orthorhombic Sr3Mg6Zn5 intermetallic (Pmmn) by r2SCAN => average Bader charge of Sr 1.25 e, average Bader charge of Mg 1.16 e, average Bader charge of Zn -2.15 e
orthorhombic scandium molybdenum oxide (ScMoO4) (Pbcn) by r²SCAN+U => per-atom electron population of the occupied Sc(3d) states 1.1, centroid of the occupied Sc 3d PDOS (E_VBM = 0) -4.59 eV, per-atom electron population of the occupied Mo(4d) states 3.5, centroid of the occupied Mo 4d PDOS (E_VBM = 0) -5.06 eV, per-atom electron population of the occupied O(2p) states 4.9, centroid of the occupied O 2p PDOS (E_VBM = 0) -4.08 eV
Sc4SbTe2Se (P2/m) by r2SCAN => mean imaginary part of the interband dielectric function from 800 to 2500 nm 15
rhombohedral rubidium nickel rhodium fluoride (Rb2NiRh3F12) (R-3m) by r²SCAN+U => average Bader charge of Rb 0.94 e, average Bader charge of Ni 1.51 e, average Bader charge of Rh 1.55 e, average Bader charge of F -0.67 e